Simulation summary

| Crystal | Symmetry | Functional | Remark | Volume [Å³ per atom] |
|---|---|---|---|---|
| Ca2AlSi | Amm2, orthorhombic | SCAN | - | 26 |
| AuSb | Cmcm, orthorhombic | SOGGA | doubtful: it relaxed to a cell whose proportions differ from the given one's by over 8% | 23 |